Cu3Au-type MgPt3, (111) slab by BEEF-vdW, on RPBE's structures => E_ads(H) from BEEF-vdW -0.33 eV
platinum telluride PtTe (space group R-3m, No. 166), (0001) slab, slab: large by BEEF-vdW, on RPBE's structures => E_ads(H) from BEEF-vdW 0.59 eV, BEEF-vdW-computed energy of adsorption for OOH 4.06 eV, ΔE_H* − ΔE_OOH* (BEEF-vdW) -3.47 eV
RuSi (space group Pnma), (011) surface by BEEF-vdW, on RPBE's structures => E_ads(H) from BEEF-vdW -0.23 eV
iron silicide Fe3Si (space group Pm-3n, No. 223), (211) slab by BEEF-vdW, on RPBE's structures => E_ads(H) from BEEF-vdW -0.48 eV, E_ads(N) from BEEF-vdW -0.62 eV, ΔE_H* − ΔE_N* from BEEF-vdW 0.14 eV
pyrite-type OsO2, (100) slab, slab: large by BEEF-vdW, on RPBE's structures => E_ads(H) from BEEF-vdW -0.34 eV, E_ads(S) from BEEF-vdW 0.00 eV, ΔE_H* − ΔE_S* from BEEF-vdW -0.34 eV
hafnium titanium nitride HfTi4N5 (space group I4/m, No. 87), (001) slab, slab: large by BEEF-vdW, on RPBE's structures => E_ads(H) from BEEF-vdW -0.03 eV
La3SmInSbAs3 (space group P4/nmm, No. 129), (001) slab, slab: large by BEEF-vdW, on RPBE's structures => E_ads(H) from BEEF-vdW 0.82 eV, BEEF-vdW-computed energy of adsorption for CO -0.54 eV, ΔE_H* − ΔE_CO* (BEEF-vdW) 1.36 eV
titanium aluminum silicide TiAl2Si (space group I-4m2, No. 119), (112) slab by BEEF-vdW, on RPBE's structures => E_ads(H) from BEEF-vdW -0.38 eV, E_ads(N) from BEEF-vdW -1.29 eV, ΔE_H* − ΔE_N* from BEEF-vdW 0.90 eV